Compound, Space group, System, Theory, Remark, Result
the gas-phase dissociative ionization e⁻ + ZrEtCl3 → ZrEtCl2 + Cl⁺ + 2 e⁻, -, -, r²SCAN-D4//ωB97X-D3(BJ), not checked against measurements, 0 K thermochemical threshold energy 18.11 eV
clean Si(001)-2×1, -, "reaction GeH4(g) → GeH3* + H* (dissociative adsorption) at facing atoms of two dimer rows (bare Si and bare Si), 2.36 nm² cell", RPBE//r²SCAN+rVV10, "r2SCAN+rVV10 missed its lab check on barriers; a state with two lone dangling bonds may have a lower, spin-polarized form", activation barrier relative to the adsorbed state 0.10 eV; apparent activation energy (TS relative to the separated reactants) 0.22 eV; activation energy of the reverse reaction 1.60 eV; energetic span of the reaction path (largest rise from any state to a later one) 0.22 eV
isolated neutral Y–Ir atom pair, -, "lowest electronic state found, relative to the separated-atom limit", scalar-relativistic MP2, "not checked against measurements; lacks spin-orbit coupling, which matters here", interaction energy at a separation of 1.1 Å 137.7 eV; interaction energy at a separation of 1.2 Å 82.44 eV; interaction energy at a separation of 1.3 Å 48.01 eV; interaction energy at a separation of 1.4 Å 26.29 eV
near-interface Ga dangling bond with three N back-bonds at SiO2/GaN(1-100), -, 0.7 Å from interface 2 on the GaN side, HISS, one site in one model; one charge is only metastable; the same calculation in HSE06 failed its lab check on Si and SiC, Fermi level position above the GaN VBM where the stable charge state changes between 0 and -1 4.35 eV
isolated neutral Li–Xe atom pair, -, "lowest electronic state found, relative to the separated-atom limit", scalar-relativistic PBE0, not checked against measurements, interaction energy at a separation of 2.4 Å 0.455 eV; interaction energy at a separation of 2.6 Å 0.265 eV; interaction energy at a separation of 2.8 Å 0.166 eV; interaction energy at a separation of 3 Å 0.110 eV; interaction energy at a separation of 3.25 Å 0.066 eV; interaction energy at a separation of 3.5 Å 0.039 eV
near-interface Ga dangling bond with three N back-bonds at Al2SiO5/GaN(0001), -, "0.9 Å into the GaN from interface 1, the Ga face, (0001), of GaN against Al2SiO5, total charge 0, reaction: Ga• + H2 → Ga-H + H", r²SCAN + harmonic transition-state theory, "one path at one site in one model; the released atom ends up bonded, not free; only H's modes are counted; no tunnelling; not checked against measurements", "forward-rate isotope ratio, H over D, at T = 125 °C 4.4; forward-rate isotope ratio, H over D, at T = 400 °C 2.6"
YCoGa5, P4/mmm, r2SCAN structure, r²SCAN+SOC + Boltzmann transport with a constant mean free path, not checked against measurements, "transverse ordinary magnetoresistance Δρ/ρ0 (three-axis mean, B × mean free path = 100 T·nm) 1.4 %; transverse ordinary magnetoresistance Δρ/ρ0 (three-axis mean, B × mean free path = 1000 T·nm) 41 %; relative resistivity change from orbital motion in a longitudinal magnetic field, averaged over three axes at Bℓ = 100 T nm 0.40 %; relative resistivity change from orbital motion in a longitudinal magnetic field, averaged over three axes at Bℓ = 1000 T nm 9.4 %"
cyclo[CH2CH2CH2CH2CH2]_ads → cyclo[CH2CH2CH2CH2CH]_ads + H_ads at the copper (111) surface, -, -, harmonic transition-state theory on rev-vdW-DF2, this method missed its lab check on barriers, "lg(k_fwd/s⁻¹) at 200 °C -1.6; lg(k_fwd/s⁻¹) at 300 °C 0.8; lg(k_fwd/s⁻¹) at 400 °C 2.4; common logarithm of the rate constant of the back reaction in s⁻¹ per site, at 300 °C and unit coverages 9.1; log10 γ at 300 °C, γ = reaction probability per gas-surface collision -11.1"
AlMe2Cl adsorbed on amorphous SiO2 with 4.1 Si-CH3 per nm², -, "molecular adsorption, coverage 0.69 nm⁻²", HSE06-D3//r²SCAN+rVV10, "not checked against measurements; one small patch, and a learned potential made the glass; counts from the monomer, though the vapour can be largely dimers", ΔE_ads (negative means binding) -1.05 eV
"Sn-substituted Hf0.5Zr0.5O2 (monoclinic, P21/c) with a Sn cation fraction of 6.25%", -, "zero stress, one Hf15Zr15Sn2O64 special quasirandom structure (SQS)", DFT-HSE06, not checked against measurements, mean high-frequency relative permittivity 4.38
underdense amorphous InGaZnO4 of density 5.24 g/cm³, -, "In atom (bonded to 5 O; 2.71 Å from the defect) at interstitial H (charge -1; as a hydroxyl; nearest metals Zn at 2.5 Å, In at 2.7 Å, In at 2.7 Å, Zn at 3.1 Å and In at 3.3 Å)", HSE06 on r²SCAN geometries, "such values missed their lab check, which had only other elements; a learned potential made the glass; it may ionize in a larger cell; metals trap two of the electrons, and in HSE06 such forms are almost never as stable as charge +1; includes a lasting rearrangement of the glass; the sign means little, as η is near 1", indium-115 quadrupolar coupling C_Q -259 MHz
the reaction SiHCl2* → SiHCl* + Cl* on Mo(110), -, -, rev-vdW-DF2, the saddle is mainly another motion than the bond's breaking, "transition-state Si–Cl bond length for the bond being broken 2.30 Å; abs(ν_imag) at the TS, rigid slab 18 1/cm; transition-state net Bader charge of the adsorbate -0.63 e; ZPE(TS) − ZPE(reactant state) -0.01 eV"
AlSc, Pm-3m, "V_Sc–Cl complex, Cl coordinated by 1 Al and 4 Sc, one Al displaced from its own site onto the Sc sublattice, vacancy formation energy included, Cl referenced to Cl2 gas and removed Sc to elemental Sc", PBEsol on rescaled r²SCAN geometries, not checked against measurements, solution energy E_sol excluding zero-point energy 0.96 eV; solution energy including r2SCAN zero-point energy 0.99 eV
gas-phase reaction Sc(iPr-fmd)3 → Sc(iPr-fmd)2 + iPr-fmd, -, "iPr-fmd: N,N'-diisopropylformamidinato", PBE0-D3(BJ), -, "length of the Sc-N bond to the dissociating ligand before dissociation 2.201 Å; total Wiberg-Mayer bond order to the leaving ligand 0.84; atoms-in-molecules (AIM) charge on the leaving ligand in the reactant -0.70 e; vertical bond dissociation energy, electronic energy only 519 kJ/mol"
isolated neutral Rb–Pt atom pair, -, "lowest state found, V(r)/(Z_1Z_2e²/4πε_0r)", scalar-relativistic r²SCAN, not checked against measurements, Coulomb screening function at an internuclear distance of 0.8 Å 0.0120; Coulomb screening function at an internuclear distance of 0.9 Å 0.00827; Coulomb screening function at an internuclear distance of 1 Å 0.00565
hydroxyl-covered monoclinic HfO2(-111) with OH densities of 2.3 nm⁻² (terminal) and 2.3 nm⁻² (bridging), -, "C atom (bonded to 2 N, and to Hf of the surface) of intact adsorbed 1,3-dimethylimidazol-2-ylidene, at a coverage of 0.76/nm²", r²SCAN+rVV10, -, bonded C–N distance 1.37 Å; carbon–hafnium bond distance to the surface 2.49 Å; Δz above the uppermost heavy atom of the adsorbate-free surface 0.9 Å